{"compound": "Sn₂S₃Te", "space_group": "R3̄m", "method": "PBEsol", "lattice constant a [Å]": 7.725, "lattice constant c [Å]": 17.75, "density [g/cm³]": 5.009, "mean distance to the nearest neighbour [Å]": 2.639}
{"compound": "Li₈SiGeO₈", "space_group": "Amm2", "method": "PBEsol", "lattice constant a [Å]": 5.962, "lattice constant b [Å]": 7.668, "lattice constant c [Å]": 7.309, "density [g/cm³]": 2.825, "mean distance to the nearest neighbour [Å]": 1.808, "shortest distance from Si to its first shell of neighbours [Å]": 1.650}
{"compound": "CuAu-ordered Ga₂AsP", "method": "r2SCAN", "lattice constant a [Å]": 3.929, "lattice constant c [Å]": 5.559, "density [g/cm³]": 4.747, "mean distance to the nearest neighbour [Å]": 2.393}
{"compound": "MgAl₂S₂Se₂", "space_group": "R3̄m", "method": "PBE+D3(BJ)", "lattice constant a [Å]": 3.785, "lattice constant c [Å]": 37.36, "density [g/cm³]": 3.228, "mean distance to the nearest neighbour [Å]": 2.302, "shortest distance from Mg to its first shell of neighbours [Å]": 2.557, "longest distance from Mg to its first shell of neighbours [Å]": 2.557}
{"compound": "AlAs", "space_group": "P63/mmc", "system": "at 2 GPa", "method": "rev-vdW-DF2", "lattice constant a [Å]": 4.099, "lattice constant c [Å]": 6.436, "density [g/cm³]": 3.614, "mean distance to the nearest neighbour [Å]": 2.367, "mean distance from the As site to its 3 nearest neighbours [Å]": 2.367, "observed": "AlAs (sphalerite, F-43m) at ambient pressure: density = 3.732 g/cm³ (293 K, X-ray density)"}
{"compound": "Co₂ZrSi₆", "space_group": "P3̄m1", "system": "(112̄0) plane strained biaxially by -1%", "method": "PBE", "lattice constant a [Å]": 3.670, "lattice constant c [Å]": 11.13, "density [g/cm³]": 4.783, "mean distance to the nearest neighbour [Å]": 2.327, "shortest distance from Zr to its first shell of neighbours [Å]": 2.729, "longest distance from Zr to its first shell of neighbours [Å]": 3.011}
{"compound": "Zn₃InAlO₆", "space_group": "R3m", "method": "PBEsol", "lattice constant a [Å]": 3.253, "lattice constant c [Å]": 41.37, "density [g/cm³]": 5.700, "mean distance to the nearest neighbour [Å]": 1.953, "shortest distance from O to its first shell of neighbours [Å]": 1.878, "longest distance from O to its first shell of neighbours [Å]": 2.181}
{"compound": "Na₂CaOF₂", "space_group": "P4/mmm", "method": "PBE", "lattice constant a [Å]": 4.709, "lattice constant c [Å]": 4.595, "density [g/cm³]": 2.282, "mean distance to the nearest neighbour [Å]": 2.297, "shortest distance from Ca to its first shell of neighbours [Å]": 2.297, "longest distance from Ca to its first shell of neighbours [Å]": 2.355}
{"compound": "Sn₃Ge", "space_group": "P4̄m2", "system": "(001) plane strained biaxially by -1.6%", "method": "PBE", "lattice constant a [Å]": 4.478, "lattice constant c [Å]": 6.543, "density [g/cm³]": 5.427, "mean distance to the nearest neighbour [Å]": 2.743, "shortest distance from Sn to its first shell of neighbours [Å]": 2.712, "longest distance from Sn to its first shell of neighbours [Å]": 2.836}
{"compound": "W₂MoSi₆", "space_group": "C222", "method": "PBEsol", "lattice constant a [Å]": 4.576, "lattice constant b [Å]": 7.933, "lattice constant c [Å]": 6.594, "density [g/cm³]": 8.771, "mean distance to the nearest neighbour [Å]": 2.556, "shortest distance from Si to its first shell of neighbours [Å]": 2.550}
{"compound": "BiSb3Te6", "space_group": "Pm", "system": "-3% uniaxial strain along [010]", "method": "PBE+D3(BJ)", "lattice constant a [Å]": 7.517, "lattice constant b [Å]": 4.170, "lattice constant c [Å]": 10.46, "density [g/cm³]": 7.027, "mean distance to the nearest neighbour [Å]": 3.024, "shortest distance from Sb to its first shell of neighbours [Å]": 2.983}
{"compound": "K₂Li₂AsBr", "space_group": "R3m", "system": "pressure: 2 GPa", "method": "PBEsol", "lattice constant a [Å]": 4.908, "lattice constant c [Å]": 25.11, "density [g/cm³]": 2.348, "mean distance to the nearest neighbour [Å]": 2.804, "shortest distance from Br to its first shell of neighbours [Å]": 3.053, "longest distance from Br to its first shell of neighbours [Å]": 3.188}